Simulation summary

- loss of an H atom from surface-bound Mo((CH$_{3}$)$_{3}$CN)2(N(CH$_{3}$)$_{2}$)2, leaving Mo((CH$_{3}$)$_{3}$CN)2(CH$_{3}$NCH$_{2}$)(N(CH$_{3}$)$_{2}$)* and H* on Mo(321) with a 16.2 B/nm² precoverage, simulation cell of 1.67 nm² in the surface plane: harmonic transition-state theory on r2SCAN+rVV10//rev-vdW-DF2 (remark: the same calculation in rev-vdW-DF2 missed its lab check on clean surfaces' barriers; the barrier may be far too high, as the path may not begin at the reactant's lowest pose; only an estimate, as no saddle converged; may be too fast, as any rise to the separated fragments isn't counted) log10 of the reaction probability per collision from the gas (300 °C) 0.0
- elementary step CH$_{3}$OH* → CH$_{3}$O* + H* on CH$_{2}$CHCHCH$_{2}$-covered Ru(0001) with 2.0 preadsorbed CH$_{2}$CHCHCH$_{2}$ per nm², simulation cell of 1.02 nm² in the surface plane: harmonic transition-state theory on r2SCAN+rVV10//rev-vdW-DF2 (remark: the same calculation in rev-vdW-DF2 missed its lab check on clean surfaces' barriers; any barrier to entering the layer is left out) log10 of the reaction probability per collision from the gas (300 °C, if the layer doesn't block it) -1.0
- elementary step RhH(PF$_{3}$)$_{4}$* → Rh(PF$_{3}$)$_{4}$* + H* on CO-covered Rh(111) with 5.7 preadsorbed CO per nm², simulation cell of 1.57 nm² in the surface plane: harmonic transition-state theory on RPBE//rev-vdW-DF2 (remark: any barrier to entering the layer is left out; may be too fast, as any rise to the separated fragments isn't counted) log10 of the reaction probability per collision from the gas (300 °C, if the layer doesn't block it) -29.7
- formation of CH$_{3}$CHOH* and H* from CH$_{3}$CH$_{2}$OH* on the Ir(111) slab with Cp preadsorbed at a surface density of 1.9 nm⁻², simulation cell of 1.61 nm² in the surface plane: harmonic transition-state theory on optB88-vdW//rev-vdW-DF2 (remark: the same calculation in rev-vdW-DF2 missed its lab check on clean surfaces' barriers; the layer has a lower arrangement that the search missed; any barrier to entering the layer is left out) log10 of the reaction probability per collision from the gas (300 °C, if the layer doesn't block it) -3.3